the cesium potassium sulfide CsKS in Pnma, #62 (at the lattice parameters of RbKS) was studied in DFT (r2SCAN), where its conduction-band effective mass equals 0.31 m_0. Within optPBE-vdW, the sodium platinum sulfide Na$_2$PtS$_2$ in Immm, #71 (-0.8% [010] uniaxial strain) (remark: doubtful) is found to have a conduction-band effective mass of 0.42 m_0. Within HSEsol+SOC, C4H8N12S6 in P21/c is found to have a conduction-band effective mass of 2.28 m_0. Within r2SCAN+D3(BJ)-ATM, C4H6N4O3S2 in P-1 (at 2 GPa) (remark: doubtful: the cell isn't fully relaxed) is found to have a conduction-band effective mass of 2.63 m_0.